1. Ca2Pd6ZnB in R-3m: r2SCAN electron occupation of the 4d subshell per palladium atom 9.4, normalized first moment of the occupied Pd 4d projected density of states about E<sub>F</sub> -2.92 eV, electron occupation of the 3d subshell per zinc atom 10, normalized first moment of the occupied Zn 3d projected density of states about E<sub>F</sub> -7.21 eV, electron occupation of the 2p subshell per boron atom 2.4, normalized first moment of the occupied B 2p projected density of states about E<sub>F</sub> -4.71 eV